Simulation summary

* Ru(10-13) GB in a 2× supercell with S_Ru at the expanded site: PET-MAD (a learned potential) GB segregation energy E_seg per defect -0.0265 eV, excess volume per unit grain boundary area 0.463 Å
* Σ11(332) grain boundary in Cu, second form, with C in hole 1 and C in hole 2: PET-MAD (a learned potential) GB segregation energy E_seg per defect -0.372 eV, GB energy 0.464 J/m^2, excess volume per unit grain boundary area 0.428 Å